Calculated properties

Compound & System & Theory & Result \\
\hline
AlCl3 on the (100)-(2×1) face of diamond with one H per dimer atom & coverage 0.99 per nm², intact & r2SCAN+rVV10 & shortest nonbonded distance from adsorbate Al to surface H 2.34 Å; largest change in Al-Cl bond length on adsorption 0.012 Å \\
AlEt3 adsorbed on Si(110), with one H on each top Si atom & coverage 0.80 per nm², intact & r2SCAN+rVV10 & shortest nonbonded distance from adsorbate Al to surface H 2.27 Å \\
AlMe2(OiPr) adsorbed on α-cristobalite SiO2(101) with 4.9 Si-CH3 per nm² & coverage 0.61 per nm², intact & r2SCAN+rVV10 & shortest nonbonded distance from adsorbate Al to surface H 2.40 Å; largest change in Al-O bond length on adsorption 0.012 Å \\